With DFT (r2SCAN), we obtain for BaSn2F6 (C2/c) a shear elastic modulus of 11.1 GPa, a Young's modulus of 29.1 GPa, a Poisson ratio of 0.31, a D_calc of 4.91 g cm⁻³, a hydrostatic bulk modulus of 23.6 GPa and an elastic anisotropy index Aᵁ of 3.1.

Calculations on AgZnInTe3 (#8) with r2SCAN+rVV10 yield a shear elastic modulus of 16.4 GPa, a Young's modulus of 44.1 GPa, a Poisson ratio of 0.34, a D_calc of 5.88 g cm⁻³, a hydrostatic bulk modulus of 46.6 GPa and an elastic anisotropy index Aᵁ of 0.88.

With DFT (r2SCAN), we obtain for V12Rh3Pt (Pmmm) a shear elastic modulus of 115 GPa, a Young's modulus of 296 GPa, a Poisson ratio of 0.29, a D_calc of 8.61 g cm⁻³, a hydrostatic bulk modulus of 235 GPa and an elastic anisotropy index Aᵁ of 0.29.

Calculations on Pr5GeSi2 (#140) with DFT (r2SCAN) yield a shear elastic modulus of 31.4 GPa, a Young's modulus of 79.8 GPa, a Poisson ratio of 0.27, a D_calc of 6.28 g cm⁻³, a hydrostatic bulk modulus of 55.8 GPa and an elastic anisotropy index Aᵁ of 0.29.